When cubic perovskite ZrBaO<sub>3</sub> (uniaxially strained by +2.4% along [111], zero transverse strain) is calculated with vdW-DF2, the total energy per atom referenced to zero strain is 6.955 meV per atom and the uniaxial normal stress (compression negative) is 5.683 GPa. When Sr3Ti2SnO9 [P4/mmm] is calculated with r2SCAN, the volume per atom is 12 Å^3/atom. When SnSi<sub>2</sub>O<sub>6</sub> [C2, #5] (biaxial ε<sub>∥</sub> = +1.6%, (001) plane) is calculated with PBE, the computed electronic band gap is 3.4 eV. When BiPb<sub>2</sub>AsO<sub>6</sub> [P4/mmm, #123] is calculated with HSE06, the computed electronic band gap is 0.0 eV.